platinum phosphide (PtP) [R3̄m], -1.5% biaxial strain in the (0001) plane by r2SCAN meta-GGA => density of states N(E) averaged over approximately EF ± 0.2 eV 0.535 states/eV per atom, average electron speed at the Fermi level 6.060 10⁵ m/s, ΔE vs. the undeformed cell 4.586 meV per atom, average in-plane stress (tensile positive) -2.688 GPa
Hf3Zr2N4 [C2/m] by r2SCAN meta-GGA => density of states N(E) averaged over approximately EF ± 0.2 eV 0.342 states/eV per atom
GeSc₂Se₂Te₂ [R3̄m] by DFT (PBEsol) => density of states N(E) averaged over approximately EF ± 0.2 eV 0.823 states/eV per atom
CoNiGe₂Si₂ [R3m], at 7.5 GPa by r2SCAN meta-GGA => density of states N(E) averaged over approximately EF ± 0.2 eV 0.191 states/eV per atom